Calculated properties

We ran DFT-PBEsol on AgZnGaSe3 (space group P1, No. 1) and found that its bulk modulus is 61 GPa. We ran DFT-r2SCAN on MgAl2Se2Te2 (space group C2) and found that its bulk modulus is 35 GPa. We ran DFT-PBEsol on CuHfNS (space group R-3m, No. 166) and found that its bulk modulus is 157 GPa. When Ta2Mo4BC3 (space group Amm2, No. 38) is calculated with PET-MAD-S 1.6 (machine-learned potential), the bulk modulus is 280 GPa. When Zr6CN5 (space group C2/m, No. 12) is calculated with PET-OMAD-S (machine-learned potential), the bulk modulus is 234 GPa. When SrMg2Y (space group P4/mmm, No. 123) is calculated with DFT-PBEsol, the bulk modulus is 30 GPa. When SrInAlGe2 (space group P3m1, No. 156) is calculated with PET-MAD-S 1.6 (machine-learned potential), the bulk modulus is 51 GPa. We ran PET-OMAD-S (machine-learned potential) on HfSc5Au8 (space group Cmmm) and found that its bulk modulus is 107 GPa. When Ag5Cu4 (space group Fmm2, No. 42) is calculated with EAM (force field), the bulk modulus is 134 GPa. When Au6Ag5In (space group Immm, No. 71) is calculated with PET-MAD-S 1.6 (machine-learned potential), the bulk modulus is 102 GPa. When Sr2LaYO8 (space group Cm, No. 8) is calculated with DFT-r2SCAN, the bulk modulus is 78 GPa. We ran rVV10 on InRhF6 (space group C2/m, No. 12) and found that its bulk modulus is 49 GPa.